Calculated properties

Ti6O2N (space group P-31m) by DFT (r2SCAN) → mean ε2 over 800–2500 nm (interband only, no Drude term) 28
magnesium tin phosphide MgSnP (space group C2/m) by r2SCAN+rVV10 → reflectivity for light of wavelength 450 nm 35 %, reflectivity for light of wavelength 550 nm 31 %, reflectivity for light of wavelength 633 nm 33 %, reflectivity for light of wavelength 650 nm 33 %